Compound & Symmetry & Theory & Result \\
\hline
C8H14N4O & P-1 & r2SCAN+rVV10 & effective hole mass 16° away from the [11̄0] direction 4.2 m0; effective hole mass 18° away from the [101] direction 11 m0; effective hole mass 30° away from the [111̄] direction 18 m0 \\
Tl2HgVCl6 & I4/m & r2SCAN+U+rVV10 & ab-plane hole mass 5.1 m0; mh* along c 7.6 m0 \\
SmPuN2Br & P21/m & DFT (r2SCAN) & mh* along b 1.9 m0; mh* along c 3.3 m0 \\
Tl₄GaBr₅ & I4/mmm & r2SCAN+rVV10 & ab-plane hole mass 0.43 m0; mh* along c 3.3 m0 \\
BaMg2As2 & Pnma & r2SCAN+rVV10 & a-axis hole effective mass 0.46 m0; mh* along b 1.2 m0; mh* along c 1.3 m0 \\
NaCuP₂O₇ & Cc & DFT (r2SCAN) & mh* along c 1.8 m0; mh* along b 15 m0; effective mass of holes normal to the (100) plane 41 m0 \\
NbVO₄ & I4₁/a & r2SCAN+U & ab-plane hole mass 1.8 m0; mh* along c 4.5 m0 \\
(C₆H₁₂N₁₀)Cl₂ & P1̄ & r2SCAN+rVV10 & a-axis hole effective mass 4.6 m0; effective hole mass 6° away from the [011̄] direction 38 m0 \\